Within r2SCAN+rVV10, SiMe3(NMe2) adsorbed on amorphous SiO2 with 2.1 OSiMe3 and 2.1 OH per nm² (coverage 0.69 per nm², intact) (remark: not checked against measurements; one small patch, and a learned potential made the glass; the surface is metastable, as it has a lower form) is found to have an adsorption energy (negative if bound) of -0.60 eV.